In1 S1 in Pnnm ((100) in-plane biaxial strain of +1.2%) was studied in MACE-MPA-0 (machine-learned potential) (remark: doubtful: it relaxed to a cell whose proportions differ from the given one's by over 8%), where its total energy per atom referenced to zero strain equals 1.396 meV atom⁻¹ and its average of the two in-plane principal stresses (tension taken as positive) equals 0.774 GPa.